r²SCAN predicts that Mg solute at the Ru(0001)∥bcc-Ta(110) CSL interface (solute replacing Ru at its most open site, area per solute 0.76 nm², 6:5 surface unit-cell matching, misorientation 19.5°, Ta ε = 0.2% / -1.8%) (remark: not checked against measurements; an idealized interface, with no sites tried inside the Ta) has a segregation energy ΔE_seg from a bulk Ru substitutional site (negative if bound) of -0.20 eV.
r²SCAN predicts that a Ga atom (bonded to 4 O; 2.88 Å from the defect) at interstitial H (charge -1; as H on metal; nearest metals Ga at 1.5 Å, Zn at 2.4 Å, Ga at 2.5 Å, Ga at 2.9 Å and Ga at 3.3 Å) in gallium zinc oxide (amorphous, 2 Ga per 1 Zn) (remark: such values missed their lab check; a learned potential made the glass; usually not the lowest form at this charge) has a quadrupole interaction constant C_Q of the ⁷¹Ga nucleus of 15.9 MHz and an asymmetry parameter of the nuclear quadrupole interaction of 0.70.
rev-vdW-DF2 gives the band of the O-H stretch of weakly hydrogen-bonded OH bonded to Si (the lower in wavenumber of 2 such; 2 modes per cell) at the reacting site before the step O-H* + MoCl5 → O-MoCl4* + HCl on (101)-oriented alpha-cristobalite SiO2 with 4.9 Q3 Si-OH surface sites per nm² (slab model with a cell area of 1.6 nm²) a mean internuclear distance r of the bonds taking part in the stretch of 0.981 Å.
r2SCAN+rVV10 on rev-vdW-DF2 geometries gives an ordered monolayer of the thiol C12H10S (R-SH → RS* + H*, R = biphenyl-4-yl, H* on a surface anion) on unfunctionalized AlN(10-10) (areal density 4.32 nm⁻², 2-molecule supercell) (remark: this kind of calculation missed its lab check; such changes were mostly too negative) a surface-dipole contribution to the work function change on coating (vacuum-level step, no band bending) of -0.62 eV.
rev-vdW-DF2 gives an ordered monolayer of the carboxylic acid C13H10O2 (R-COOH → RCOO* + ½ H2, R = biphenyl-4-yl) on bare Cu(100) surface (remark: not checked against measurements; a small difference, which magnifies errors) a reaction energy per additional molecule as coverage goes from 3.94 to 4.51 nm⁻² (negative if favourable) of -1.7 eV and a reaction energy per additional molecule as coverage goes from 4.51 to 5.26 nm⁻² (negative if favourable) of -0.9 eV.
r2SCAN on r2SCAN+rVV10 geometries predicts that a C atom (bonded to H and 2 C, and to Ta of the surface; C-C 1.45 to 1.46 Å, C-surface Ta 2.36 Å; one of 2 alike) of intact adsorbed CoCp2 on clean (100) facet of the cubic polymorph of TaN (distorted structure) (at a coverage of 0.65/nm²) (remark: the thin slab distorts; the surface is metastable, as it has a lower form; partly dissociated, with a bond stretched by over 18%) has a ground-state Bader charge of C of -0.22 e, a net Bader charge of the core-ionized carbon atom, core-hole charge included of -1.24 e, a gain in QTAIM electron population of the adsorbate due to the core hole (exaggerates the charge transfer) of 0.74 and a range of initial-state C 1s core-level shifts among like atoms (max − min) of 0.09 eV.
optB86b-vdW gives a bilayer of SnSSe (S-Sn-Se from the bottom) on HfSe2 in AbC BaC stacking (stacking notation starts at the bottom, capitals mark anions, common in-plane lattice imposed on the layers) (remark: not checked against measurements) a calculated E_g of 0.21 eV.
ωB97M-V/SMD//B3LYP-D4 predicts that the Si-Sn oxidation reaction of SiH3-SnH3 (a molecular model of SiGeSn) with aqueous peroxyacetic acid (extra explicit H2O: 3, etchant: 1 mol/L, reaction type: multistep oxidation) (remark: this method missed its lab check; no saddle was found, so a constrained structure stands in for it) has an electronic energy ΔE of the first TS (formation of the silicon-oxygen bond) with the isolated reactants as zero of 40.3 kJ/mol.
harmonic transition-state theory on RPBE//rev-vdW-DF2 gives the reaction Ni(iPr-amd)2* → Ni(iPr-amd)* + iPr-amd* on Ni/Si-terminated NiSi(111) precovered with 3.9 CH3 per nm² (1.54 nm² cell, iPr-amd: N,N'-diisopropylacetamidinate) (remark: the surface itself rearranges; the layer rearranges into a higher form than its reference, and a lower one may exist; a lower path may have been missed; any barrier to entering the layer is left out; may be too fast, as any rise to the separated fragments isn't counted) a log10(reaction probability per collision from the gas) at 300 °C, site blocking by the layer ignored of -40.2.
optB88-vdW//rev-vdW-DF2 predicts that CH2OH adsorbed on Ru(0001) already carrying 9.8 CO adsorbates per square nanometre (periodic surface cell of 1.02 square nanometres) (remark: the same calculation in rev-vdW-DF2 missed its lab check on clean surfaces) has a formation energy w.r.t. CH4(g) + H2O(g) + H2(g) of 0.84 eV and a change in adsorption energy relative to the clean surface (positive = weaker binding) of 0.02 eV.
r2SCAN on HSE06 geometries predicts that Si on N's site next to Si on N's site in β-Si3N4 [P63/m] (charge -1, spin 1/2, on the N site with 3 Si at a mean 1.73 Å and the N site with 3 Si at a mean 1.73 Å, about C1 symmetry, nucleus: N with 3 Si at 1.69 to 1.77 Å, 1.77 Å from the atom with the most spin) (remark: this charge is never the stable one) has a ¹⁴N nuclear quadrupole coupling constant of -1.22 MHz and a N↑ − N↓ in the atom's Voronoi cell of 0.126 electrons.
r2SCAN on HSE06 geometries gives Sr on Ga's site in wurtzite GaN [P63mc] (charge +1, spin 1, about Cs symmetry, nucleus: Ga with 4 N at 1.92 to 1.96 Å, 1.96 Å from the atom with the most spin, mean of 2 alike) a nuclear quadrupole coupling constant (NQCC) of gallium-69 of 20.4 MHz and a N↑ − N↓ in the atom's Voronoi cell of -0.008 electrons.
rev-vdW-DF2 predicts that H atom transfer from adsorbed CH3N(CH2)CH2 to the Al-terminated NiAl(100) surface, leaving CH3N(CH)CH2* (remark: this method missed its lab check) has a barrier height from the adsorbed reactant to the transition state of 1.20 eV.
RPBE at r2SCAN's lattice gives the vacancy–O complex (VF–OF) in cubic calcium fluoride (charge -1, C2v symmetry, local vibrational mode: the 2nd highest of 3) a ν_harm of 467 1/cm.
r2SCAN ΔSCF on r2SCAN+rVV10 geometries predicts that an N atom (bonded to 3 H, and to Ti of the surface) of intact adsorbed NH3 on pristine (101) facet of anatase TiO2 (at a coverage of 0.86/nm²) (remark: not checked against measurements) has a ΔE_B(N 1s) relative to N bound to 3 H in NH3(g) of 0.36 eV, a N 1s XPS shift due to initial-state effects, relative to N with 3 bonded H neighbors in NH3 vapor of 2.30 eV and a N 1s core-level shift minus its initial-state part, relative to N bonded to 3 H in gas-phase NH3 of -1.94 eV.
rev-vdW-DF2 predicts that TiCl4(ads) → TiCl3(ads) + Cl(ads) on TiSi2(111) (C54 phase, Si termination, I precoverage 5.9 nm⁻²) (periodic surface cell of 1.36 square nanometres) (remark: this method missed its lab check on clean surfaces' barriers; the layer has a lower arrangement that the search missed; any barrier to entering the layer is left out; only an estimate, as no saddle converged) has a transition-state level on the energy profile, with the gas-phase reactant as zero of 0.09 eV.
PBEsol ΔSCF on r2SCAN+rVV10 geometries predicts that an N atom (bonded to 2 N, and to Hf of the surface) of intact adsorbed benzotriazole on F-terminated m-HfO2(-111) (18.3 F nm⁻²) (at a coverage of 0.76/nm²) (remark: its lab check passed, but had no case like this; the surface is metastable, as it has a lower form; a bond of the surface opens) has an E_B(N 1s) (adsorbate-free surface E_vac = 0, calibrated to one experimental line) of 407.98 eV.
r2SCAN+rVV10 gives the reaction Mg-O + NH3 → Mg-NH2 + H-O of one molecule with one Mg-O bond in amorphous CaMgSi2O6 (at one 2.19 Å bond picked as typical, with the attacked Mg bonded to 6 O, and the leaving O to 1 Si, 2 Mg and 1 Ca at angles of 93°, 113° and 138° to the bond) (remark: not checked against measurements; a learned potential made the glass; other bonds change too; the search is unsure in glasses with a metal) a reactant complex energy with respect to the isolated molecule and the empty glass of -0.34 eV.
r2SCAN+rVV10 gives the etch step (*Ge)(*GeH)GeF2 + H2O(g) → (*GeH)GeF2(OH) + *GeH (H2O breaking the Ge-Ge back bond; once the site has reacted with 1 HF) on H-covered Ge(110) with one adatom bound to each topmost Ge (lateral cell size: 1.36 nm²) (remark: the saddle covers only part of the step) a transition-state shift in the cell's outward dipole moment, referenced to the surface before the step of 0.05 e Å, a net charge on the reacting O atom at the transition state from Hirshfeld population analysis of -0.14 e and a net charge on the reacting H atom at the transition state from Hirshfeld population analysis of 0.11 e.
r²SCAN predicts that an O atom (bonded to 1 In and 2 Ga at 1.83 to 2.15 Å) in indium gallium oxide (amorphous, 2 In per 1 Ga) (pristine, quenched model 8) (remark: such values missed their lab check; a learned potential made the glass) has an oxygen-17 quadrupolar coupling C_Q of 5.29 MHz and an asymmetry parameter of the nuclear quadrupole interaction of 0.11.
PBE0-D3(BJ)//ωB97X-D3(BJ) (ωB97X-V for some structures) gives the gas-phase oxygen transfer MoCp(CO)(NO) + N2O → MoOCp(CO)(NO) + N2 (remark: the same calculation in ωB97M-V missed its lab check on activation energies; a far lower saddle may exist) an enthalpic barrier at 298 K from infinitely separated reactants along the singlet reaction path of 1.5 kJ/mol.
r2SCAN molecular dynamics predicts that the recoil ejection of Br from the surface of p(2×2)-reconstructed Si(100) slab (initially adsorbate-free, tilted dimers) with Br added at a surface density of 10.2 nm⁻² (kick along the outward normal to the Br atom, which has 1 Br-Si bond to the surface and is outermost, 1.18 nm² cell at 0 K, one trajectory after a recoil of 3.014 eV, the departing fragment being the kicked atoms with any ligands that hung on them, less any that have broken away) has a μ of the departing fragment within its integration spheres at 375.07 fs of 0.12 μ_B.
r2SCAN+rVV10 gives one Si atom on suspended monolayer hexagonal BN with a tetravacancy of one N and its three bonded neighbours (remark: barely checked against measurements) an adsorption energy at the most favorable site (isolated-atom reference, positive if exothermic) of 9.29 eV and a deepest-site energy referenced to an adatom on the defect-free sheet of -8.55 eV.
harmonic transition-state theory on RPBE//rev-vdW-DF2 predicts that the reaction CH3I* → CH3* + I* on Al/Cu-terminated θ-CuAl2(101) has a log10(k_1/s⁻¹), forward step, T = 200 °C of 3.5, a log10(k_1/s⁻¹), forward step, T = 300 °C of 5.0, a log10(k_1/s⁻¹), forward step, T = 400 °C of 6.1, a log10(k_rev/s⁻¹) at 300 °C, per site at unit coverages of -8.4 and a log10 of the reactive sticking coefficient at 300 °C of -10.5.
PBEsol ΔSCF on HSE06+D3(BJ) geometries gives an O atom (bonded to 3 Al at 1.81 to 1.92 Å; 2.6 Å from the defect's centre; 3.2 Å into the amorphous Al2O3 from the interface) at an O dangling bond (backed by two Al) with F in place of the O (charge 0; 2.0 Å into the amorphous Al2O3 from the interface) in a stack of non-crystalline Al2O3 on top of a single MoS2 monolayer (remark: atoms' shifts narrowly missed their lab check; one small model of the interface) an O 1s core-level shift relative to the same atom in the defect-free structure of 0.14 eV, an O 1s core-level shift in the initial-state approximation, with respect to the same atom in the absence of the defect of 0.13 eV and an O 1s chemical shift due to final-state effects, relative to the same atom in the defect-free system of 0.01 eV.
PBEsol predicts that interstitial Pt in θ-Al2O3 [C2/m] (in the lowest form on its migration path) (remark: not checked against measurements) has an Ω_rel at q = 0 of 19.4 Å³.
HISS + transition-state theory with a kT/h prefactor predicts that a normal Al-O bond close to the 4H-SiC(0001)/Al2O3 interface (1.3 Å into the amorphous Al2O3 from interface 1, the Si face, (0001), of 4H-SiC against Al2O3, total charge 0, reaction: Al-O + H2 → Al-H + H-O) (remark: one path at one site in one model; the bonds that change differ from those named; not checked against measurements) has a log10 k_f (k_f in s⁻¹, ZPE-corrected) at 125 °C of -3.3, a log10 k_f (k_f in s⁻¹, ZPE-corrected) at 400 °C of 3.6, a log10 of the ZPE-corrected reverse rate constant in s⁻¹ at 125 °C of 8.6 and a log10 of the ZPE-corrected reverse rate constant in s⁻¹ at 400 °C of 10.6.
r2SCAN+rVV10 gives an N atom (in C2H6N; bonded to 2 C, and to 2 Ir of the surface) of the adsorbed product of the step Ti(NMe2)3* → Ti(NMe2)2* + NMe2* (earlier: Ti(NMe2)4 dissociates at its bond to NMe2) on clean Ir(111) surface (at a coverage of 0.98/nm²) (remark: the product may have lower forms) a N–C bond length of 1.47 Å, a shortest N–Ir bond length to the surface of 2.11 Å, a longest N–Ir(surf) bond length of 2.19 Å and a height relative to the topmost heavy atom of the surface before adsorption of 1.8 Å.
r²SCAN gives the vacancy–Si complex (VO–SiY) in C-type yttria (charge +1, C1 symmetry, atom: the defect's Si, with 3 O as neighbours) a largest eigenvalue of the on-site force-constant matrix (all other atoms held fixed) of 23.2 eV/Å², a self-force constant along the middle principal axis with the rest of the lattice frozen of 21.1 eV/Å² and an on-site IFC (softest axis, other atoms fixed) of 16.6 eV/Å².
r²SCAN gives Ge on Si's site at the C core of the 90° Shockley partial in SiC [F-43m] (Burgers vector 1/6⟨112⟩, line along ⟨110⟩, glide plane (111), core structure: glide set, with the double-period reconstruction, one defect per 12.3 Å of line) (remark: this method missed its lab check in Si) a defect–dislocation interaction energy, attraction counted as positive, Fermi energy 0.52 eV above the valence band edge of 0.29 eV and a defect–dislocation interaction energy, attraction counted as positive, Fermi energy 1.72 eV above the valence band edge of 0.29 eV.
LAK on r2SCAN geometries predicts that an O atom (bonded to 1 In, 1 Ga and 2 Zn; 3.88 Å from the defect) at interstitial H (charge +1; as a hydroxyl; nearest metals Ga at 2.3 Å, Zn at 2.4 Å, Zn at 2.5 Å, Zn at 2.7 Å and Ga at 2.9 Å) in amorphous In-Ga-Zn oxide (In:Ga:Zn = 1:3:2) (remark: such values missed their lab check; a learned potential made the glass; includes a lasting rearrangement of the glass) has an oxygen-17 quadrupolar coupling C_Q of -2.75 MHz.
r2SCAN+rVV10//rev-vdW-DF2 predicts that Co(CH3CH(CH2)NC(CH3)NCH(CH3)CH3) adsorbed on Co/Si-terminated CoSi(100) precovered with 15.4 Si per nm² (1.56 nm² cell) (remark: the same calculation in rev-vdW-DF2 missed its lab check on clean surfaces; the surface itself rearranges; the layer rearranges into a higher form than its reference, and a lower one may exist; the energy of spin polarization is rev-vdW-DF2's; the layer is metastable; the slab's lower magnetic state isn't used; it binds differently on the clean surface) has a change in adsorption energy relative to the clean surface (positive = weaker binding) of -0.88 eV.